First-principles data

Compound & Symmetry & Case & Functional & Remark & Surface energy [J/m2] & expt. \\
\hline
galena (lead sulphide) & No. 225 & (110) surface, d_slab = 18.8 Å & DFT-r2SCAN & doubtful: it includes the strain energy of another functional's geometry & 0.47 & - \\
PdNiSi2 & Pmn21 & (100) surface, 8.5 Å film & DFT-PBE & doubtful: it includes the strain energy of another functional's geometry & 1.70 & - \\
Ca2SeTe & No. 166 & (11-20) surface, d_slab = 8.7 Å & DFT (LDA) & - & 0.88 & - \\
Ni3Sn4 & No. 12 & (001) surface, d_slab = 5.1 Å & PET-OMat-S (machine-learned potential) & - & 0.80 & - \\
KTl2Bi & No. 225 & (110) surface, d_slab = 11.5 Å & revPBE & doubtful: it includes the strain energy of another functional's geometry & 0.13 & - \\
epsilon-iron & - & (11-20) surface, d_slab = 7.3 Å & SevenNet-l3i5 (machine-learned potential) & - & 2.29 & Fe (Im-3m): mean surface energy = 2.1 J/m² (generally measured just below the melting point) \\
θ-TaN & P-6m2 & (11-20) surface, 7.3 Å film & DFT-PBE & doubtful: it includes the strain energy of another functional's geometry & 3.16 & - \\
FeCoNi & No. 12 & (100) surface, d_slab = 18.1 Å & DFT-PBEsol & - & 2.33 & - \\
WZ gallium(III) arsenide & - & (11-20) surface, d_slab = 8.1 Å & DFT-PBE & - & 0.47 & GaAs (zinc-blende, F-43m): surface energy = 0.86 J/m² ((110) face) \\
MgO (magnesia) & - & (110) surface, d_slab = 10.4 Å & DFT-r2SCAN & - & 2.49 & MgO (Fm-3m): mean surface energy = 1 J/m² (298 K, in vacuum) \\
Ni2GeSi & No. 4 & (100) surface, d_slab = 4.7 Å & DFT-PBE & - & 0.66 & - \\
cubic sodium bismuthide & - & (110) surface, d_slab = 13.4 Å & PET-OMAD-S (machine-learned potential) & - & 0.35 & - \\
C54 titanium digermanide & - & (010) surface, d_slab = 10.8 Å & DFT (LDA) & doubtful: it includes the strain energy of another functional's geometry & 1.63 & - \\
Au2CuSn3 & No. 164 & (10-10) surface, d_slab = 7.4 Å & PET-OMAD-S (machine-learned potential) & - & 0.71 & - \\
beta-antimony(III,V) oxide & No. 15 & (001) surface, d_slab = 9.1 Å & PBEsol+D3(BJ) & - & 1.88 & - \\
Na (sodium) & No. 223 & (001) surface, d_slab = 7.5 Å & DFT-PBE & - & 0.22 & Na (bcc, Im-3m): mean surface energy = 0.273 J/m² (polycrystal, ultrasonic measurement) \\